Compound; Symmetry; Functional; Result
Mg2CrF6; P42/mnm; r2SCAN+SOC; "magnetic anisotropy energy density 0.19 MJ/m³; magneto-crystalline anisotropy energy E_MCA 0.12 meV per magnetic atom; μ₀H_a 1.0 T; hardness parameter κ 1.07; theoretical limit of the magnetic energy product (BH)_max 41 kJ/m³; magnetization due to electron spin 0.45 T"
SrAu6Ga; R-3m; DFT-r2SCAN; "elastic modulus c11 145 GPa; elastic modulus c12 82.0 GPa; elastic modulus c13 64.4 GPa; elastic modulus c33 120 GPa; elastic modulus c44 3.6 GPa; elastic modulus c14 -3.6 GPa"
Y3PdIn3Si2; P-62m; DFT-r2SCAN; "volume-normalised absorption cross-section of a small spherical particle in water over 400–700 nm 11 μm²/μm³; volume-normalised absorption cross-section of a small spherical particle in water over 700–1350 nm 4.6 μm²/μm³"
RbSrVS4; P21/m, no. 11; DFT-HSE06; calculated bandgap 2.42 eV
Y3Ga8; C2/m, no. 12; DFT-r2SCAN; "interband part of Im ε(ω) at a photon energy of 3 eV 23; interband part of Im ε(ω) at a photon energy of 5 eV 9.2"
Na3Sb3O6(AsO4)2; P21/c, no. 14; DFT-r2SCAN; "electric field gradient (EFG) Vzz at arsenic nuclei -9.20 ×10²¹ V/m²; electric field gradient asymmetry η at the arsenic nucleus 0.17; absolute value of the nuclear quadrupole coupling constant of arsenic 69.2 MHz; maximum arsenic nuclear quadrupole resonance (NQR) frequency 34.7 MHz"
KTiTaO5; Pnma, no. 62; DFT-r2SCAN; "Bader partial charge averaged over K sites 0.88 e; Bader partial charge averaged over Ti sites 2.32 e; Bader partial charge averaged over Ta sites 2.97 e; Bader partial charge averaged over O sites -1.23 e"
Y6Ge3TeS2; C2/m, no. 12; r2SCAN+rVV10; "interband part of Im ε(ω) at a photon energy of 3 eV 8.4; interband part of Im ε(ω) at a photon energy of 5 eV 7.8"
Rb2SrPuO4; P2/m, no. 10; DFT-r2SCAN; magnitude of the Pu spin magnetic moment with spin-orbit coupling 3.37 μB
ScAg2Zn6; Immm, no. 71; DFT-r2SCAN; calculated bandgap 0.00 eV
Ca4GaSn; C2/c; DFT-r2SCAN; cell volume per atom 33.1 Å³ per atom
TbAuSn; P63mc, no. 186; DFT-r2SCAN; "shear modulus 47.5 GPa; tensile modulus 121 GPa; Poisson's ratio ν 0.27; ρ_calc 11.1 g/cm^3; bulk modulus 84.7 GPa; universal anisotropy 0.24"
YMgPtAu; F-43m, no. 216; DFT-r2SCAN; "occupation n_4d per Y atom 2.4; centroid of the occupied Y 4d PDOS (EF = 0) -2.96 eV; occupation n_5d per Pt atom 9.2; centroid of the occupied Pt 5d PDOS (EF = 0) -3.06 eV; occupation n_5d per Au atom 9.7; centroid of the occupied Au 5d PDOS (EF = 0) -5.10 eV"
Y6ScMg5; Immm; DFT-r2SCAN; "elastic modulus c11 82.3 GPa; elastic modulus c12 37.9 GPa; elastic modulus c13 8.2 GPa; elastic modulus c22 56.0 GPa; elastic modulus c23 35.9 GPa; elastic modulus c33 88.0 GPa"
C10H16N2O8; P-1, no. 2; r2SCAN+rVV10; "elastic modulus c24 -0.5 GPa; elastic modulus c25 -0.2 GPa; elastic modulus c26 1.4 GPa; elastic modulus c34 0.6 GPa; elastic modulus c35 2.6 GPa; elastic modulus c36 3.5 GPa"
MoPt2Zn; P4/mmm, no. 123; DFT-r2SCAN; "Mo-4d N(EF) per eV per Mo atom 0.88; Pt-5d N(EF) per eV per Pt atom 0.37; Zn-3d N(EF) per eV per Zn atom 0.009"